Calculated properties

Task: estimate the r2SCAN meta-GGA result for Sr6In2Ga (space group Fmmm, #69).
Answer: hyperbolic spectral bandwidth Δ(ħω) 0.00 eV and ⟨ε2^inter⟩ (800–2500 nm) 28

Q: What does r2SCAN meta-GGA give for La2C2F (space group C2/c, #15)?
A: The reflectivity (450 nm) is 32 %, the reflectivity (550 nm) is 45 %, the reflectivity (633 nm) is 41 % and the reflectivity (650 nm) is 40 %.

Task: estimate the r2SCAN+rVV10 result for MgZrSb2 (space group P-3m1).
Answer: ⟨ε2^inter⟩ (800–2500 nm) 22

Task: estimate the r2SCAN meta-GGA result for LaPtAl11 (space group C2/m, #12).
Answer: enthalpy of formation -0.33 eV/atom

Task: estimate the r2SCAN meta-GGA result for Ta3VRu (space group C2/m, #12).
Answer: zz component of the V electric-field-gradient tensor in its principal axis system 0.82 ×10²¹ V/m², vanadium electric field gradient (EFG) asymmetry parameter 0.84, modulus of the vanadium nuclear quadrupole coupling e²Qq/h 1.03 MHz, highest nuclear quadrupole resonance frequency of vanadium 0.203 MHz, zz component of the Ru electric-field-gradient tensor in its principal axis system 4.21 ×10²¹ V/m² and ruthenium electric field gradient (EFG) asymmetry parameter 0.50

Q: What does r2SCAN meta-GGA give for MgFe3Al9 (space group C2/m, #12)?
A: The zz component of the Mg electric-field-gradient tensor in its principal axis system is 0.34 ×10²¹ V/m², the magnesium electric field gradient (EFG) asymmetry parameter is 0.19, the modulus of the magnesium nuclear quadrupole coupling e²Qq/h is 1.64 MHz and the highest nuclear quadrupole resonance frequency of magnesium is 0.490 MHz.

Q: What does r2SCAN meta-GGA give for Mg2ZnSeS2 (space group Cmc21, #36)?
A: The electron density-of-states effective mass is 0.24 m_0, the Nc at room temperature is 2.9e+18 cm⁻³, the energy distance from the lowest conduction band to the next is 1.00 eV, the hole mass is 1.7 m_0, the density of states effective mass of holes is 2.4 m_0 and the valence-band effective DOS at room temperature is 9.5e+19 cm⁻³.

Q: What does r2SCAN+rVV10 give for Al2SeSBr2 (space group Cm, #8)?
A: The average Bader volume of Al is 5.6 Å^3, the average Bader volume of Se is 37.4 Å^3, the average Bader volume of S is 35.0 Å^3 and the average Bader volume of Br is 39.2 Å^3.

Task: estimate the r2SCAN+rVV10 result for Cs3Ag2Br7 (space group I4/mmm, #139).
Answer: N(EF) 0.19 per eV per atom

Q: What does r2SCAN meta-GGA give for Mo6Cr7 (space group R-3m, #166)?
A: The real permittivity ε′ at 633 nm is 0.97 and the imaginary dielectric function ε2(633 nm) is 36.

Q: What does r2SCAN+U+rVV10 give for CoPtCl6 (space group C2/c, #15)?
A: The c-axis electron effective mass is 3.2 m_0, the effective mass of electrons along the crystallographic a axis is 6.6 m_0 and the me* along b is 6.8 m_0.

Task: estimate the r2SCAN+rVV10 result for Rb2PbCl2F4 (space group I4/mmm, #139).
Answer: conduction-band effective mass parallel to the ab plane 1.2 m_0 and c-axis electron effective mass 0.66 m_0